The etch step (*Si)2(*SiCl)Si• + BCl3(g) → (*Si)2(*SiCl)SiCl + BCl2(g) (the dangling bond taking Cl from BCl3) on Si(100)-(2×1), with one Cl on each dimer atom (1.18 nm² cell) was studied in transition-state theory on rev-vdW-DF2//r2SCAN+rVV10 (remark: r2SCAN+rVV10 missed its lab check on barriers; semilocal DFT tends to lower or remove radicals' barriers; the products lie above the transition state), where its log10 of the rate per vacant site in s⁻¹ for barrier crossing from the gas phase, 1 Torr and 25 °C equals -10.3, its log10 of the rate per vacant site in s⁻¹ for barrier crossing from the gas phase, 1 Torr and 250 °C equals -4.9, its log10 of the rate per vacant site in s⁻¹ for barrier crossing from the gas phase, 1 Torr and 600 °C equals -1.7, its log10 of the rate constant (s⁻¹) from the adsorbed state at 25 °C equals -4.1, its log10 of the rate constant (s⁻¹) from the adsorbed state at 250 °C equals 3.1 and its log10 of the rate constant (s⁻¹) from the adsorbed state at 600 °C equals 7.0. Within LAK on r2SCAN geometries, an O atom (bonded to 4 Zn; to 3 Zn without the defect; 3.77 Å from the defect) at interstitial H (charge +1; as a hydroxyl; nearest metals Zn at 2.3 Å, Zn at 2.4 Å, Zn at 2.4 Å, Zn at 2.6 Å and Zn at 2.7 Å) in a-In–Ga–Zn–O with cation ratio In:Ga:Zn = 1:1:4 (remark: such values missed their lab check; a learned potential made the glass; includes a lasting rearrangement of the glass) is found to have a C_Q(¹⁷O) of 3.21 MHz. the surface reaction SiF_ads + H_ads → HF_ads + Si_ads on Ru(0001) was studied in optB88-vdW//rev-vdW-DF2 (remark: the same calculation in rev-vdW-DF2 missed its lab check), where its activation barrier with respect to the separately adsorbed reactants equals 2.41 eV. Within r2SCAN ΔSCF, the oxygen vacancy paired with interstitial hydrogen in m-HfO$_{2}$ (charge +1, on the O site with 3 Hf at 2.04 to 2.14 Å, atom: O with 4 Hf at 2.13 to 2.30 Å, 2.4 Å from the defect) (remark: such values missed their lab check; the H fills the vacancy) is found to have an O 1s BE shift referenced to the same crystallographic site in the pristine host of 0.45 eV, an O 1s core-level binding energy shift relative to the average over O sites in the perfect crystal of 0.69 eV, an initial-state contribution to the O 1s core-level shift relative to the same site in the perfect crystal of 0.50 eV and a core-hole screening component of the oxygen 1s XPS chemical shift vs. the same crystallographic site in the defect-free crystal of -0.05 eV. the dissociative attachment process e + SnBr$_{2}$ → Br + SnBr⁻ in the gas phase was studied in r2SCAN-D4//ωB97X-D3(BJ) (remark: not checked against measurements), where its reaction threshold energy from thermochemistry at 0 K equals 1.92 eV. Within rev-vdW-DF2//r2SCAN+rVV10, the reaction 2 P (top layer) → P2(g) + a dimer vacancy (desorption of a group V dimer) at the two atoms of one dimer (bare P and bare P) on clean Si(001)-2x1 (2.36 nm² cell) (remark: not checked against measurements; a spin crossing wasn't calculated; its electronic state is in doubt; no saddle was found) is found to have an activation energy barrier (E$_{a}$) of 4.71 eV. Within DFT-r2SCAN, the Ti vacancy on the Si-terminated (111) surface of C54 TiSi$_{2}$ (ideal cut, with a the shortest axis and c the longest) (remark: not checked against measurements; a lower path may exist; uses lower magnetic states in which it wasn't relaxed; another, rearranged cut of this plane is lower) is found to have a ν$_{0}$ along [$\bar{1}$10] from the Vineyard formula of 840 THz and a magnitude of the imaginary frequency at the saddle point, along [$\bar{1}$10] of 2.2 THz. A free-standing (110) slab, 0.34 nm thick, of AlPt (space group P2$_{1}$3) (6 atomic layers, both faces Al-terminated and cut 0.65 Å above the next Al/Pt layer, 300 K, current along [001]) was studied in RPBE on rescaled r2SCAN geometries (remark: not checked against measurements), where its width-normalised Sharvin conductance G$_{Sh}$/W equals 4.65 G₀/nm, its Sharvin conductance per unit area equals 1.03 ×10¹⁵ S/m², its per-area ballistic conductance ratio (G/A)/(G/A)_bulk equals 4.45 and its conductivity relative to bulk at the same constant relaxation time equals 5.61. The reaction SiH2(g) → SiH2* (addition to dangling bonds; the Si atom bridges the two sites) at two neighbouring atoms of a step's edge (bare Si and bare Si) on H-covered 4H-SiC(000$\bar{1}$) with bilayer steps, apart from the reacting sites (2.62 nm² cell) was studied in HSE06-D3(BJ)//r2SCAN+rVV10 (remark: r2SCAN+rVV10 missed its lab check on barriers; a spin crossing wasn't calculated; the saddle may be that of another motion), where its forward reaction barrier from the adsorbed state equals 0.02 eV and its backward reaction barrier equals 1.63 eV. Within scalar-relativistic LDA, the isolated neutral Se–Hf diatomic system (lowest electronic state found, head-on collision, by centre-of-mass energy) (remark: not checked against measurements; lacks spin-orbit coupling, which matters here) is found to have a distance of closest approach at 1 eV of 1.729 Å, a distance of closest approach at 3 eV of 1.686 Å, a distance of closest approach at 10 eV of 1.576 Å, a distance of closest approach at 30 eV of 1.399 Å and a distance of closest approach at 100 eV of 1.137 Å. the gas-phase ion-pair formation e⁻ + HfF4(PH3) → HfF4⁻ + PH3⁺ + e⁻ was studied in r2SCAN-D4//ωB97X-D3(BJ) (remark: not checked against measurements), where its reaction threshold energy from thermochemistry at 0 K equals 9.65 eV. Within HSE06-D3(BJ)//r2SCAN+rVV10, the etch step (*Si)2GeCl2 → the surface without it + GeCl2(g) (GeCl2 leaving; once the site has reacted with 1 Cl2) on Si$_{0.5}$Ge$_{0.5}$(100) 2×1 with a single Cl bonded to each dimer atom (at a site where one Ge atom starts bonded to Cl at 2.14, Cl at 2.24, Si at 2.37, Si at 2.46 Å, 1.22 nm² cell) (remark: r2SCAN+rVV10 missed its lab check on barriers; a lower path may exist; includes the strain of a crowded layer; one random arrangement of the alloy) is found to have a forward activation energy of 1.49 eV and a reverse activation energy from the adsorbed products of 0.63 eV.